Computed values

formula & symmetry & system & theory & computed E_gap [eV] \\
\hline
LiAgAlGaS₄ & I4̄ & - & HSE06 hybrid DFT & 3.53 \\
NaBGeO₄(100) surface & I4̄ & 9.6 Å thick & HSEsol+SOC & 3.73 \\
K2HfH6 & P-62m & (10-10) surface, 5.4 Å film & HSE06 hybrid DFT & 3.66 \\
MgHg₄Se₂S₂Te & C2 & - & HSE06 hybrid DFT & 0.27 \\